At the r2SCANh, of the electrons alone, at long wavelengths level, AgBSe2 (I-42d) shows a double refraction of 0.123 and an index of refraction of 2.748.
According to r2SCAN, of the electrons alone, at long wavelengths, Ca4Nb2O9 (P-3c1) has a double refraction of 0.028 and an index of refraction of 1.950.